LAK on r²SCAN geometries run on underdense amorphous InGaZnO4 of density 5.53 g/cm³, O atom (bonded to 1 In, 1 Ga and 1 Zn; 1.96 Å from the defect) at an O vacancy holding two H (charge +2; as one H on metal and a hydroxyl; the missing O was bonded to 2 In, 1 Ga and 1 Zn; nearest metals Ga at 1.7 Å, Zn at 2.0 Å, In at 2.6 Å, In at 2.9 Å and Ga at 3.1 Å) (remark: such values missed their lab check; a learned potential made the glass) finished: nuclear quadrupole coupling constant C_Q of ¹⁷O = -4.30 MHz